First-principles data

r2SCAN predicts that a Sn dopant on a Si site (site 1 of 6) in GeSi6C (Pmm2) (1/48 substitution) has a unit-cell edge length a of 3.681 Å, a b lattice parameter of 3.683 Å, a unit-cell edge length c of 10.51 Å, a mean dopant–neighbour distance over the 4 closest atoms of 2.484 Å and a relative change in mean atomic volume of 1.009 %. r2SCAN gives a Fe dopant on a Cu site in CoAg2Cu (Pmm2) (1/8 substitution) (remark: doubtful: the cells may be in different spin or electronic states, so their differences needn't come from the stated change) a unit-cell edge length a of 2.733 Å, a b lattice parameter of 4.461 Å, a unit-cell edge length c of 4.824 Å, a mean dopant–neighbour distance over the 12 closest atoms of 2.730 Å and a relative change in mean atomic volume of 1.003 %.